Computed values

crystal  system  functional  remark  result
amorphous InGaZnO4  Zn atom (neighbours O at 1.93, 2.02, 2.02 and 2.03 Å; nearest metal In at 2.94 Å; 2.39 Å from the defect) at an O vacancy (charge +2; the missing O was bonded to 2 Ga and 1 Zn; nearest metals Ga at 2.3 Å, Zn at 2.4 Å, Ga at 2.4 Å, Ga at 3.1 Å and In at 3.5 Å)  LAK on r2SCAN geometries  such values missed their lab check; a learned potential made the glass  zinc-67 quadrupolar coupling C_Q 37.4 MHz; quadrupolar asymmetry 0.24
non-crystalline HfO₂ with 6.7 surface OH groups per square nanometer  reaction PH3 → PH2* + H* (with the H going to the surface's O), 1.19 nm² supercell, gas pressure 10 Pa  transition-state theory on ωB97M-V//r2SCAN+rVV10  r2SCAN+rVV10 missed its lab check on sticking probabilities; one patch of a glass that a learned potential made; other bonds change too; the product can fall back, so it assumes a further step that takes 1 s  common logarithm of the net per-site reaction rate in s⁻¹ at 150 °C, competition from other reactions ignored -13.8; common logarithm of the net per-site reaction rate in s⁻¹ at 250 °C, competition from other reactions ignored -13.4; common logarithm of the net per-site reaction rate in s⁻¹ at 350 °C, competition from other reactions ignored -13.2; common logarithm of the net per-site reaction rate in s⁻¹ at 450 °C, competition from other reactions ignored -12.9
NaTaO₃ crystallized in a perovskite lattice  (001)-oriented film under -2% biaxial strain, Pnma phase, pseudocubic axes with a ≤ b, single domain, constant strain, T = 0 K  LDA  the same calculation in r2SCAN+rVV10 missed its lab check; a very soft mode makes the permittivity uncertain normal to the film; functionals disagree over twofold along one direction; the soft mode is very sensitive to the pseudopotentials  lowest eigenvalue of ε(0) 62.6; middle eigenvalue of the static dielectric tensor 67.2; ε_static (largest eigenvalue) 408
Ru monomer on a monolayer of Cu strained pseudomorphically to Ir(111)  -  RPBE  the same calculation in r2SCAN+rVV10 missed its lab check on metal adatoms; the adatom is metastable, as it's lower once it enters or rearranges the surface; it's partly embedded in the top layer; the added element's arrangement is assumed  adsorption energy referenced to the isolated gas-phase atom (negative if bound) -3.163 eV
diamond cubic elemental silicon  Crᵢ-B_Si pair, charge +1, spin 2, about Cs symmetry, nucleus: B with 4 Si at 2.09 to 2.19 Å and 1 Cr at 2.23 Å, part of the defect, 2.23 Å from the atom with the most spin  HSE06  -  e²qQ/h for ¹¹B -0.87 MHz; η_EFG 0.89; N↑ − N↓ in the atom's Voronoi cell -0.005 electrons; PAW-sphere s spin population of the atom -0.008 electrons; l = 1 component of the spin population in the atom's PAW sphere -0.021 electrons
α-cristobalite SiO₂(101) with OSiMe3 and OH coverages of 2.4 and 2.4 nm⁻²  surface Si atom (bonded to O and 2 C, and to O of the adsorbate; 1.4 Å below the adsorbate-free surface's top heavy atom) beside reacted EtCOOH (turned into C4H9O2 (with CH3 from the slab, on Si)), coverage = 0.61/nm2  r2SCAN ΔSCF on r2SCAN+rVV10 geometries  its lab check passed, but had no case like this; one of several forms of this termination; other products may be lower  Si 2p3/2 core ionization energy (relative to the vacuum level of the surface with no adsorbate, calibrated using one experimental peak) 106.15 eV; Si 2p3/2 BE shift from the substrate signal -1.69 eV; initial-state Si 2p3/2 chemical shift referenced to the substrate signal -1.47 eV; core-hole screening contribution to the Si 2p3/2 BE shift relative to the substrate signal -0.22 eV
reaction Ru(PF3)* → Ru* + PF3* on Ru/Si-terminated CsCl-type RuSi(110)  -  harmonic transition-state theory on optB88-vdW//rev-vdW-DF2  the same calculation in rev-vdW-DF2 missed its lab check on barriers; the saddle has no imaginary mode on a rigid slab; the surface itself rearranges; an earlier saddle may be higher  decadic logarithm of the forward rate coefficient in s⁻¹ at 200 °C 2.2; decadic logarithm of the forward rate coefficient in s⁻¹ at 300 °C 3.9; decadic logarithm of the forward rate coefficient in s⁻¹ at 400 °C 5.1; lg(k_rev/s⁻¹) at 300 °C, site-normalised, unit coverages 5.2
adsorbate-free Mo(110) surface  ordered monolayer of the amine C12H27N (R-NH2 → RNH2*, R = dodecyl), 4.09 × 10¹⁴ molecules/cm², 2 per cell  rev-vdW-DF2  this kind of calculation missed its lab check  z_max(molecules) − z_max(uncoated surface), excluding H atoms 12.8 Å
bare Ru(0001)  C atom (in CH3Cl2Si; bonded to 3 H and Si) of reacted SiMeCl3 (split into CH3Cl2Si (on Ru) and Cl (on Ru)), coverage 0.99 per nm²  PBEsol ΔSCF on r2SCAN+rVV10 geometries  its lab check passed, but had no case like this; other products may be lower  carbon 1s electron binding energy below the Fermi level after calibration against a single experimental peak 283.99 eV
the aqueous cleavage of the Ge-H bond of Ge(GeH3)2F-H (a cluster model of germanium) by HF  3 further explicit waters, etchant at 1 mol/L, associative path  ωB97M-V/SMD//B3LYP-D4  this method missed its lab check  electronic energy of the pre-reaction complex with respect to the separated reactants -26.4 kJ/mol; ΔE_elec of TS1 (Ge–F formation, 2 H transfers) vs. separated reactants -10.5 kJ/mol; adduct-intermediate electronic energy measured from the reactants at infinite separation -11.4 kJ/mol; electronic energy of the second transition state (Ge–H bond breaking with hydrogen transfer) with respect to the isolated reactants 80.6 kJ/mol; electronic energy of the post-reaction complex with respect to the separated reactants -36.2 kJ/mol
Pca2_1 HfO₂(111) ferroelectric capacitor with N-terminated VN(111) electrodes under short-circuit boundary conditions  abrupt monodomain MFM stack, ferroelectric of 6 cation layers, rs-VN strained to its lattice, P with respect to cubic fluorite  r2SCAN+rVV10  not checked against measurements; the electrode is strained by up to 7.3%; an electrode reconstructed  normal component of the zero-field polarization for the geometry of the film's central layers, measured from centrosymmetric cubic fluorite 34.2 μC cm⁻²; out-of-plane strain ε33 at the film's midplane (reference: bulk at the same in-plane lattice) -0.1 %
aqueous-phase ligand substitution step [WO₄]²⁻ + C₆H₈O₇ ⇄ [WO₂(C₆H₅O₇)(OH)]²⁻ + H₂O  ligand, in any protonation state: citrate  ωB97M-V/C-PCM//B3LYP-D4 with no outer waters  not checked against measurements, and ωB97M-V/SMD's mean absolute error on binding constants is 8.1 log units  decimal logarithm of the equilibrium constant K at 25 °C 23.9
gaseous Al(SH)  name: (sulfanyl)aluminium  CCSD(T)//ωB97X-D3(BJ)  not checked against measurements  vertical ionisation energy (VIE) 8.63 eV; adiabatic IP 8.60 eV; vertical electron affinity (VEA) 0.23 eV
one B atom filling a monovacancy 3.6 Å beneath the Cu(100) surface  -  rev-vdW-DF2  this method missed its lab check on pure metals  substitutional incorporation energy (B source: gaseous BH₃ minus 3/2 H₂, Cu sink: crystalline Cu) 0.73 eV; energy change on moving the impurity to this site from an equivalent site 5.4 Å below the surface 0.00 eV